polar orthorhombic (Pca21) HfO<sub>2</sub> with Ta on 3.12% of the cation sites and N on 1.56% of the anion sites, zero stress, single Hf<sub>31</sub>TaO<sub>63</sub>N SQS, single domain, axis 1 ∥ long axis, axis 3 ∥ P (fluorite reference) by r2SCAN+rVV10 (remark: not checked against measurements) => piezoelectric constant e33 -1.36 C/m², piezoelectric constant e31 -1.69 C/m², piezoelectric constant e32 -1.49 C/m², piezoelectric constant e15 -0.26 C/m², piezoelectric constant e24 0.67 C/m²
Pca21-phase Hf<sub>0.5</sub>Zr<sub>0.5</sub>O<sub>2</sub> doped with 3.12% La and 3.12% Al (cation-site basis) and containing 1.56% compensating O vacancies (O-site basis), zero stress, single Hf<sub>15</sub>Zr<sub>15</sub>LaAlO<sub>63</sub> SQS, single domain, axis 1 ∥ long axis, axis 3 ∥ P (fluorite reference) by DFT (LDA) (remark: not checked against measurements) => piezoelectric constant e33 -1.86 C/m², piezoelectric constant e31 -1.11 C/m², piezoelectric constant e32 -1.65 C/m², piezoelectric constant e15 -0.14 C/m², piezoelectric constant e24 0.57 C/m²
Zn-doped polar orthorhombic Hf<sub>0.5</sub>Zr<sub>0.5</sub>O<sub>2</sub> (Pca2₁) with Zn on 3.12% of cation sites and charge-compensating vacancies on 1.56% of O sites, biaxially strained (-2%) (001) film, one Zr<sub>16</sub>Hf<sub>15</sub>ZnO<sub>63</sub> special quasi-random supercell, monodomain state, direction 1 the long axis and direction 3 the polar axis, with P measured from fluorite by DFT-PBEsol (remark: not checked against measurements) => piezoelectric constant e33 -0.73 C/m², piezoelectric constant e31 -0.78 C/m², piezoelectric constant e32 -1.77 C/m², piezoelectric constant e15 -0.04 C/m², piezoelectric constant e24 0.83 C/m²
wurtzite GaN with 25% Sc on the cation sublattice, (0001) film, +3% biaxial strain, one Ga<sub>36</sub>Sc<sub>12</sub>N<sub>48</sub> SQS, single-domain by DFT (LDA) (remark: not checked against measurements) => piezoelectric constant e33 2.51 C/m², piezoelectric constant e31 -0.38 C/m², piezoelectric constant e15 -0.14 C/m², piezoelectric constant e31,f of a clamped film -1.73 C/m²
wurtzite AlN with Be on 4.17% of the cation sites and Ge on 4.17% of the cation sites, stress-free, one quasi-random Al44Be2Ge2N48 cell, single domain by DFT (LDA) (remark: not checked against measurements) => piezoelectric constant e33 1.59 C/m², piezoelectric constant e31 -0.64 C/m², piezoelectric constant e15 -0.34 C/m², piezoelectric constant e31,f of a clamped film -1.11 C/m²
wurtzite ZnO with Al on 12.5% of the cation sites and compensating vacancies on 6.25% of the cation sites, stress-free, one quasi-random Zn39Al6O48 cell, single domain by r2SCAN+rVV10 (remark: not checked against measurements) => piezoelectric constant e33 1.35 C/m², piezoelectric constant e31 -0.65 C/m², piezoelectric constant e15 -0.48 C/m², piezoelectric constant e31,f of a clamped film -1.35 C/m²
Pr-doped polar orthorhombic ZrO<sub>2</sub> (Pca2₁) with Pr on 6.25% of cation sites and charge-compensating vacancies on 1.56% of O sites, zero stress, single Zr<sub>30</sub>Pr<sub>2</sub>O<sub>63</sub> SQS, single domain, axis 1 ∥ long axis, axis 3 ∥ P (fluorite reference) by r2SCAN+rVV10 (remark: not checked against measurements) => piezoelectric constant e33 -1.74 C/m², piezoelectric constant e31 -1.58 C/m², piezoelectric constant e32 -1.95 C/m², piezoelectric constant e15 -0.26 C/m², piezoelectric constant e24 0.69 C/m²
(Zn, Hf)-codoped w-AlN with Zn on 16.7% and Hf on 16.7% of cation sites, (0001) film, -2% biaxial strain, one Al<sub>32</sub>Zn<sub>8</sub>Hf<sub>8</sub>N<sub>48</sub> SQS, single-domain by DFT-r2SCAN (remark: not checked against measurements) => piezoelectric constant e33 1.54 C/m², piezoelectric constant e31 -0.72 C/m², piezoelectric constant e15 -0.43 C/m², piezoelectric constant e31,f of a clamped film -1.34 C/m²
polar orthorhombic (Pca21) ZrO2, (011) film at -2% biaxial strain, single domain, axis 1 the long one and 3 along the polarization as counted from fluorite by DFT (LDA) (remark: not checked against measurements) => piezoelectric constant e33 -2.08 C/m², piezoelectric constant e31 -0.78 C/m², piezoelectric constant e32 -1.61 C/m², piezoelectric constant e15 -0.04 C/m², piezoelectric constant e24 0.91 C/m²
wurtzite Al<sub>0.67</sub>Sc<sub>0.33</sub>N with 16.7% Ga on the cation sublattice, (0001) film, +3% biaxial strain, one Al<sub>24</sub>Sc<sub>16</sub>Ga<sub>8</sub>N<sub>48</sub> SQS, single-domain by r2SCAN+rVV10 (remark: not checked against measurements) => piezoelectric constant e33 3.41 C/m², piezoelectric constant e31 -0.62 C/m², piezoelectric constant e15 -0.08 C/m², piezoelectric constant e31,f of a clamped film -3.31 C/m²
Pca21-phase ZrO<sub>2</sub> doped with 6.25% Al and 3.12% Ge (cation-site basis) and containing 1.56% compensating O vacancies (O-site basis), zero stress, single Zr<sub>29</sub>Al<sub>2</sub>GeO<sub>63</sub> SQS, single domain, axis 1 ∥ long axis, axis 3 ∥ P (fluorite reference) by DFT-r2SCAN (remark: not checked against measurements; the polar phase is strongly distorted) => piezoelectric constant e33 -1.22 C/m², piezoelectric constant e31 -1.30 C/m², piezoelectric constant e32 -1.81 C/m², piezoelectric constant e15 -0.19 C/m², piezoelectric constant e24 1.05 C/m²
(Ca, Ta)-codoped w-GaN with Ca on 4.17% and Ta on 2.08% of cation sites, zero stress, single Ga<sub>45</sub>Ca<sub>2</sub>TaN<sub>48</sub> SQS, monodomain state by r2SCAN+rVV10 (remark: not checked against measurements) => piezoelectric constant e33 0.87 C/m², piezoelectric constant e31 -0.44 C/m², piezoelectric constant e15 -0.31 C/m², piezoelectric constant e31,f of a clamped film -0.69 C/m²